| formula | system | theory | remark | switching barrier [meV per 10-atom cell] |
|---|---|---|---|---|
| single-layer CuInP2S6 with the CuInP2S6 structure | with -2% strain applied biaxially, polarization flipped uniformly at constant lattice parameters | r²SCAN+rVV10 | not checked against measurements | 183.29 |